DFT results

WC gives cesium potassium selenide (CsKSe) (space group F-43m) a calculated direct band gap of 2.463 eV.
HSE06 predicts that the (11-20) surface plane of PbCdSeTe (space group R3m) (6.5 Å thick film) has a calculated direct band gap of 2.441 eV.
PBE+D3(BJ) gives the (010) surface plane of indium aluminum gallium phosphide (InAlGa2P4) (space group Cm) (7.9 Å thick film) a calculated direct band gap of 1.959 eV.
PBE gives the (010) surface of SnGeN2 (space group Ima2) (11.5 Å film) a calculated direct band gap of 1.150 eV.
LDA gives the (11-20) surface plane of indium aluminum phosphide (InAl2P3) (space group P3m1) (4.0 Å thick film) a calculated direct band gap of 2.132 eV.
LDA predicts that a 2D form of ScGe2SbSe5 (space group P3m1) (number of layers: 1) has a calculated direct band gap of 0.738 eV.
PW91 predicts that Al2BAs3 (space group P3m1) has a calculated direct band gap of 0.419 eV.
HSE06@PBE predicts that the (100) surface plane of Ga2AlPAs2 (space group I-4m2) (4.0 Å thick film) has a calculated direct band gap of 2.427 eV.